Crystal & System & Functional & Result \\
\hline
gaseous BCl2GeH2Cl & - & ωB97X-D3(BJ) & permanent dipole moment 1.81 D \\
gaseous Mo(CH3CH(CH3)O)F4 & - & ωB97X-D3(BJ) & permanent dipole moment 3.32 D \\
gaseous Rh(Me-amd)(C2H5)I(CO) & Me-amd: N,N'-dimethylacetamidinate & ωB97X-D3(BJ) & permanent dipole moment 6.59 D \\
gaseous MoH(CH2CHCHCH2)2(OH) & - & ωB97X-D3(BJ) & permanent dipole moment 1.57 D \\
gaseous Co(tmeda)(C2H5)Cl & tmeda: tetramethylethylenediamine & ωB97X-D3(BJ) & permanent dipole moment 8.07 D \\
gaseous Au(C12H27P)(C6H9) (C12H27P has SMILES CC(C)(C)P(C(C)(C)C)C(C)(C)C, C6H9 has SMILES [C-]#CC(C)(C)C) & from the crystal with space group Pna21, 4 formula units per primitive cell & rev-vdW-DF2 & total dipole moment 6.78 D; average gold–carbon bond length 1.978 angstrom; average gold–phosphorus bond length 2.306 angstrom \\
gaseous RuOF2I2 & - & ωB97X-D3(BJ) & permanent dipole moment 3.02 D \\
gaseous Sn(CH3)F3 & - & ωB97X-D3(BJ) & permanent dipole moment 4.65 D \\
gaseous Ti(NH2)4 & - & ωB97X-D3(BJ) & permanent dipole moment 0.00 D \\
gaseous RhH(acac)(SH) & acac: acetylacetonate & ωB97X-D3(BJ) & permanent dipole moment 4.92 D \\
gaseous Ni(C11H17O2)2 (C11H17O2 has SMILES C=CCCCCC(C(C)=O)=C(C)[O-]) & from the crystal with space group P2/c, 2 formula units per primitive cell & rev-vdW-DF2 & total dipole moment 0.18 D; average nickel–oxygen bond length 1.830 angstrom \\
gaseous In(C8H18PS2)3 (C8H18PS2 has SMILES CC(C)CP(=S)([S-])CC(C)C) & from the crystal with space group R-3, 2 formula units per primitive cell & rev-vdW-DF2 & total dipole moment 0.75 D; lowest harmonic wavenumber 21 cm-1; average indium–sulfur bond length 2.650 angstrom \\